Simulation summary

RbSm$_2$CuSe$_4$ in Cmcm | r2SCAN+rVV10 | rms displacement along one axis at 298 K (Rb): 0.126 Å | rms displacement along one axis at 298 K (Sm): 0.092 Å | rms displacement along one axis at 298 K (Cu): 0.122 Å | rms displacement along one axis at 298 K (Se): 0.099 Å
Ba$_2$MnTeSe$_2$ in Pnma | r2SCAN+rVV10 | rms displacement along one axis at 298 K (Ba): 0.108 Å | rms displacement along one axis at 298 K (Mn): 0.109 Å | rms displacement along one axis at 298 K (Te): 0.107 Å | rms displacement along one axis at 298 K (Se): 0.109 Å
CaYAgSe$_3$ in P2$_1$/m | r2SCAN+rVV10 | rms displacement along one axis at 298 K (Ag): 0.133 Å | rms displacement along one axis at 298 K (Ca): 0.120 Å | rms displacement along one axis at 298 K (Y): 0.092 Å | rms displacement along one axis at 298 K (Se): 0.100 Å
Sr$_3$EuRhO$_6$ in R-3c | DFT-r2SCAN | rms displacement along one axis at 298 K (Sr): 0.076 Å | rms displacement along one axis at 298 K (Eu): 0.066 Å | rms displacement along one axis at 298 K (Rh): 0.056 Å | rms displacement along one axis at 298 K (O): 0.083 Å
pyrochlore Y$_2$Ti$_2$O$_7$ | DFT-r2SCAN | rms displacement along one axis at 298 K (Y): 0.103 Å | rms displacement along one axis at 298 K (Ti): 0.099 Å | rms displacement along one axis at 298 K (O): 0.076 Å
K3Tb(PO4)2 in P21/m | DFT-r2SCAN | rms displacement along one axis at 298 K (K): 0.114 Å | rms displacement along one axis at 298 K (Tb): 0.077 Å | rms displacement along one axis at 298 K (P): 0.075 Å | rms displacement along one axis at 298 K (O): 0.107 Å
LiCeO$_2$ in P2$_1$/c | r2SCAN+U | rms displacement along one axis at 298 K (Li): 0.120 Å | rms displacement along one axis at 298 K (Ce): 0.069 Å | rms displacement along one axis at 298 K (O): 0.085 Å
delafossite CoPdO$_2$ | r2SCAN+U | rms displacement along one axis at 298 K (Co): 0.048 Å | rms displacement along one axis at 298 K (Pd): 0.060 Å | rms displacement along one axis at 298 K (O): 0.059 Å
Nb$_2$FeNiSn$_2$ in I-42d | DFT-r2SCAN | rms displacement along one axis at 298 K (Nb): 0.061 Å | rms displacement along one axis at 298 K (Fe): 0.061 Å | rms displacement along one axis at 298 K (Ni): 0.064 Å | rms displacement along one axis at 298 K (Sn): 0.063 Å
AgTiTeO$_6$ in C2/c | DFT-r2SCAN | rms displacement along one axis at 298 K (Ag): 0.086 Å | rms displacement along one axis at 298 K (Ti): 0.084 Å | rms displacement along one axis at 298 K (Te): 0.071 Å | rms displacement along one axis at 298 K (O): 0.089 Å
CoPt3 in Pm-3m | DFT-r2SCAN | rms displacement along one axis at 298 K (Co): 0.072 Å | rms displacement along one axis at 298 K (Pt): 0.063 Å
CaIn$_2$Se$_4$ in Cccm | r2SCAN+rVV10 | rms displacement along one axis at 298 K (Ca): 0.138 Å | rms displacement along one axis at 298 K (In): 0.119 Å | rms displacement along one axis at 298 K (Se): 0.115 Å
AgIn$_5$S$_8$ in P-42m | r2SCAN+rVV10 | rms displacement along one axis at 298 K (Ag): 0.190 Å | rms displacement along one axis at 298 K (In): 0.119 Å | rms displacement along one axis at 298 K (S): 0.124 Å
Ca2ZrTiSi2O10 in P-1 | DFT-r2SCAN | rms displacement along one axis at 298 K (Ca): 0.104 Å | rms displacement along one axis at 298 K (Zr): 0.065 Å | rms displacement along one axis at 298 K (Ti): 0.066 Å | rms displacement along one axis at 298 K (Si): 0.063 Å | rms displacement along one axis at 298 K (O): 0.082 Å
La$_2$O in P4/mmm | DFT-r2SCAN | rms displacement along one axis at 298 K (La): 0.104 Å | rms displacement along one axis at 298 K (O): 0.105 Å
γ-NaFeO$_2$ | r2SCAN+U | rms displacement along one axis at 298 K (Na): 0.137 Å | rms displacement along one axis at 298 K (Fe): 0.087 Å | rms displacement along one axis at 298 K (O): 0.112 Å